Compound	Symmetry	Theory	Formation energy [eV per atom]
Sr₂Cu₄Sb₃As	P4̄m2	r2SCAN	-0.52
Sr₂YAu₂	P4/mbm	r2SCAN	-0.64
YAgAu	I4mm	r2SCAN	-0.65
SrLaOsO₆	P3̄1c	r2SCAN	-2.28
K2TlNpCl6	P21/c	r2SCAN+rVV10	-2.15
Co₂CrS₄	Imma	r2SCAN	-0.70
Ag₂PO₄	Fddd	r2SCAN	-1.33
Ta6Mo2Os	C2/m	r2SCAN	-0.30
Li₂CePmSe₄	P2/m	r2SCAN	-1.93
Y₆ScMg₅	Immm	r2SCAN	-0.06
Cs2Na2USe4	C2/m	r2SCAN+rVV10	-1.46
NaUSn₂S₆	R3	r2SCAN+rVV10	-0.94
CaCu₂Zn₂	I4/mmm	r2SCAN	-0.16
RbReCl₆	R3̄	r2SCAN+rVV10	-1.29
BaIrSbO₆	P312	r2SCAN	-1.71
BaPdZn₆	P4/mmm	r2SCAN	-0.22
V₂FeCo₉	P4/mmm	r2SCAN	-0.02
Mg₃₀AlVO₃₂	P4/mmm	r2SCAN+U	-2.97
Li₇MnN₄	P4₂/nmc	r2SCAN	-0.67
Ca₂PdInO₆	P2₁/c	r2SCAN	-1.88
C₂₂H₂₆CdN₄O₆	C2	r2SCAN+rVV10	-0.31
Sn₂TeSe	Pmc2₁	r2SCAN+rVV10	-0.36
Cs₃Lu₂Cl₉	R3̄c	r2SCAN+rVV10	-2.60
Fe₄Co	I4/m	r2SCAN	-0.10
Sr2BiNiO6	P21/c	r2SCAN+U	-1.94
CsMnScS3	Cmcm	r2SCAN+rVV10	-1.75
MgPtZn₂	Pnma	r2SCAN	-0.53
TaTcRuSi	F4̄3m	r2SCAN	-0.66
CaMg₃	Cmcm	r2SCAN	-0.05
Fr₂KPuBr₆	Fm3̄m	r2SCAN+rVV10	-1.99
Y2Pt6B	Fm-3m	r2SCAN	-1.04
Au₂InGaTe₄	I4̄	r2SCAN+rVV10	-0.23